Calculated properties

Ru3Pt2Ni (0 1 0) surface in Cm, monoclinic, 6.8 Å thick film
functional: HSE03
remark: doubtful: it includes the strain energy of another functional's geometry
surface energy γ: 2.19 J/m²

NpO2 in Fm-3m, (111) surface, 12.3 Å film
functional: hybrid DFT (HSE06)
net spin moment: 1.00 Bohr magnetons per atom

Ba3Sr in P-6m2, hexagonal, La at the Ba position (next to 12 Ba), on 1 of 27 sublattice sites
functional: hybrid DFT (HSE06)
substitution energy: 0.69 eV

PbAt2 in P63mc, hexagonal, atomically thin sheet, N = 4 layers
functional: rVV10
IP: 5.74 eV

HfSnPt2Se8 in P2/m, monoclinic, vanadium at the Hf position, on 1 of 4 sublattice sites
functional: r2SCAN+D3(BJ)
remark: doubtful: the moment doesn't fit the electron count, so bands are partly filled on this k-mesh
computed largest gap near EF: 0.320 eV
computed energy gap between occupied and unoccupied states: 0.000 eV

LaMnSbO6 (11-20) surface in P312, trigonal, 5.1 Å thick film
functional: hybrid DFT (HSE06)
computed band-gap energy: 3.14 eV

ZrNb2N3 in R32, rhombohedral, neutral Zr-on-Nb antisite defect (site 2 of 2), 48-site supercell
functional: vdW-DF-cx
DOS within ~0.4 eV of EF: 0.342 states/eV per atom

ZrTiSeTe3 in Pm, monoclinic
functional: rVV10
DOS within ~0.4 eV of EF: 0.473 states/eV per atom

NiPd5Fe2 in I4/mmm, tetragonal
functional: DFT-PBEsol
mean atomic volume: 13.5 Å3/atom

Mg2LaAs2, (10-11) film, about 10 Å thick (on the ordered crystal's own axes)
functional: DFT (r2SCAN)
DOS within ~0.2 eV of EF: 0.429 states/eV per atom

Ag5Al6 (0 0 1) surface in C2/m, monoclinic, 13.3 Å thick film
functional: DFT-PBEsol
surface energy γ: 1.24 J/m²

Ru4Zn2GaGe in P4/mmm, tetragonal, neutral Ru-on-Ge antisite defect, pure-element reservoirs, 32-atom supercell
functional: hybrid DFT (HSE06)
remark: doubtful: it includes the strain energy of another functional's geometry
ΔEf: 2.06 eV